DFT results

[PBEsol] Si(001)-2×1 with adsorbed H on all spectator sites, band of the symmetric Si-H stretch of SiH3 bonded to Si (2 modes per cell) at the reacting site after the step Si2H6(g) → SiH3* + SiH3* (at the two atoms of one dimer (bare Si and bare Si)), cell covering 2.4 square nanometres (remark: not checked against measurements; the product may have lower forms): IR intensity per cell with the field normal to the surface = 29 km/mol